amorphous InGaZnO4 of low density (5.53 g/cm³), Ga atom (bonded to 4 O; to 5 O without the defect; 3.11 Å from the defect) at interstitial H (charge -1; as a hydroxyl; nearest metals Ga at 2.4 Å, Zn at 2.5 Å, Zn at 2.5 Å, Zn at 2.9 Å and Ga at 3.1 Å); LAK on r²SCAN geometries (remark: such values missed their lab check; a learned potential made the glass; it may ionize in a larger cell; metals trap two of the electrons, and in HSE06 such forms are almost never as stable as charge +1; includes a lasting rearrangement of the glass); quadrupole coupling C_Q of ⁷¹Ga: 13.0 MHz